First-principles data

Co3BGe [I4/mcm] was studied in PBE, where its cell length a equals 5.243 Å and its cell parameter along the c axis equals 7.822 Å.

Within PBEsol, Cu2AgNi [P-3m1] is found to have a cell length a of 2.625 Å, a cell parameter along the c axis of 8.417 Å, a mass per unit volume of 9.706 g/cm³ and a mean nearest-neighbor separation of 2.508 Å.

ordered In0.25Ga0.5Al0.25Sb [Cm] (6 GPa) was studied in PBEsol, where its cell length a equals 14.15 Å, its b equals 4.261 Å, its cell parameter along the c axis equals 7.360 Å, its mass per unit volume equals 5.840 g/cm³, its mean nearest-neighbor separation equals 2.584 Å and its distance from indium to the closest atom in its first coordination shell equals 2.695 Å.

MoAsI [Pnma] (6 GPa) was studied in PBE+D3(BJ), where its cell length a equals 6.187 Å, its b equals 3.336 Å, its cell parameter along the c axis equals 11.92 Å, its mass per unit volume equals 8.043 g/cm³, its mean nearest-neighbor separation equals 2.602 Å and its distance from molybdenum to the closest atom in its first coordination shell equals 2.553 Å.